First-principles data

formula & symmetry & functional & result \\
\hline
Zn$_2$Al$_2$PN$_5$ & Pc & r²SCAN+rVV10 & density 4.58 g/cm³; energy above competing phases -27 meV/atom; cohesive energy 4.90 eV/atom \\
Ni3Mo8N12 & P-31m & r2SCAN & shear modulus 179 GPa; Young's modulus 448 GPa \\
YBiO$_4$ & P2/c & G0W0 from r²SCAN (with r²SCAN's spin-orbit coupling added) & calculated least direct gap by G0W0 with spin-orbit coupling 2.34 eV; calculated excess of the least direct gap over the band gap by G0W0 with spin-orbit coupling 0.06 eV \\
ZrTaN$_3$ & Ibca & r2SCAN & bulk modulus 250 GPa \\